First-principles data

monoclinic C8H10N8O4Zn2 (space group C2/c, #15) by r2SCAN+rVV10 shifted to the HSE06 gap -> refractive index at 589 nm at 3° to the c axis 1.51, nb(589 nm) 1.58, 589 nm index of refraction with vibration direction approximately normal to (100) 1.66